First-principles data

compound, symmetry, case, functional, remark, result
RuPb2, "P4/mmm, #123", -, r2SCAN, -, average volume per atom 24 Å³/atom
W4Ag, "I4/m, #87", -, EAM (force field), without LO-TO splitting, maximum zone-center phonon frequency (no LO-TO splitting) 214 cm-1
Sb3Ga3N5As, "P3m1, #156", -, r2SCAN+D3(BJ), -, electronic DOS in a window of about ±0.4 eV centered on the Fermi energy 0.211 states/eV per atom
CaNb2In4, I4/mmm, -, rev-vdW-DF2, -, calculated electronic band gap 0.0 eV
ZrSnPt2Se8, "P1, #1", -, rev-vdW-DF2, doubtful: the gap is so narrow that the bands may be inverted, reciprocal of the direction-averaged inverse hole effective mass 0.439 m0
MgTeMoO6, "P21212, #18", +3% biaxial strain parallel to (001), HSE06, -, calculated electronic band gap 4.2 eV
ZrNi2Si2, "I4/mmm, #139", +2% biaxial strain parallel to (100), HSE12, -, electronic DOS in a window of about ±0.2 eV centered on the Fermi energy 0.331 states/eV per atom; ΔE vs. the undeformed cell 10.23 meV/atom; average in-plane stress (tensile positive) 5.811 GPa
CsRbIrCl4Br2, "I-4m2, #119", +3.6% biaxial strain parallel to (001), AM05, "doubtful: the average over energy may be far from the value at the Fermi level itself, and can even change the other way", electronic DOS in a window of about ±0.2 eV centered on the Fermi energy 0.858 states/eV per atom
MnCd2, "P4/mmm, #123", -, r2SCAN, not the ground state, electronic DOS in a window of about ±0.2 eV centered on the Fermi energy 0.503 states/eV per atom; ⟨vF⟩ 6.996 10⁵ m/s; spin polarisation near the Fermi level -40.79 %; isotropic shear modulus μ (Hill approximation) 26.97 GPa; Young's modulus (Voigt–Reuss–Hill average) 69.33 GPa; elastic tensor component C11 102.1 GPa
Pd2BiSbAs2, P21, -, PET-OMat-S (machine-learned potential), -, heat of formation -0.3 eV per atom
MnFe2, "Cmcm, #63", -, LDA, doubtful: it includes the strain energy of another functional's geometry, heat of formation -0.2 eV per atom
K2NaLaF6, "I4/m, #87", -, vdW-DF3-opt1, -, calculated direct band gap 6.189 eV
Ti2MoIr2CoAl2, P-4m2, -, PBEsol, -, elastic tensor component C13 179.8 GPa; elastic tensor component C33 298.6 GPa; elastic tensor component C44 116.7 GPa; largest atomic spin magnetic moment 0.481 μ_B; Poisson's ratio (Voigt–Reuss–Hill average) 0.317; longitudinal sound velocity vl (polycrystalline) 5.727 km/s
Au3PdSn3, "R-3, #148", -, PET-OMat-S (machine-learned potential), -, isotropic shear modulus μ (Hill approximation) 7.92 GPa; Young's modulus (Voigt–Reuss–Hill average) 22.71 GPa; elastic tensor component C11 81.13 GPa; elastic tensor component C12 68.61 GPa; elastic tensor component C13 33.84 GPa; elastic tensor component C33 87.67 GPa
TiFe2Al, "P4/mmm, #123", "-2.25% (100) biaxial strain, out-of-plane dimension fixed", vdW-DF2, -, frequency of the lowest Γ-point optical mode (negative values denote imaginary frequencies) 192.5 cm-1
ordered V3Te0.5Se0.5, "P3, #143", 12 GPa, SCAN, -, electronic DOS in a window of about ±0.4 eV centered on the Fermi energy 0.547 states/eV per atom
In5AlP6, "Pm, #6", +0.75% biaxial strain parallel to (010), HSE06, -, maximum first-shell bond length around indium 2.604 Å; (010) out-of-plane strain -0.479 %
HfTi3Se8, C2/m, -, MACE-MPA-0 (machine-learned potential), -, compression modulus 44 GPa
Co4Ni3Ag, "P2/m, #10", -, MACE-MPA-0 (machine-learned potential), -, average volume per atom 12 Å³/atom
Ni4AuAl3, P4/mmm, -, r2SCAN, -, heat of formation -0.5 eV per atom
ZnCdSn4O6, "Pm, #6", 2.5 GPa, r2SCAN, -, maximum first-shell bond length around zinc 2.068 Å; (V − V0)/V0 -7.651 %
NiPtPd4Au2, I4/mmm, -, r2SCAN, -, crystallographic density Dx 14.68 g/cc; mean distance to the closest neighbouring atom 2.714 Å; lattice constant a 3.935 Å; unit-cell edge length c 15.68 Å; avg. NN distance at the Ni site (12 neighbors) 2.722 Å
BaPdZn3, "Pm-3m, #221", 2 GPa, PBEsol, -, calculated electronic band gap 0.0 eV
V4CoNi3Si4, "Pmm2, #25", 8 GPa, SevenNet-0 (machine-learned potential), -, average volume per atom 13 Å³/atom